hexagonal BaO₄Sr₃ (P6₃/mmc) by rigid-ion Morse (force field) -> energy of mixing ΔE_mix (reference states: BaO and SrO, both in space group P63/mmc) 29.56 meV atom⁻¹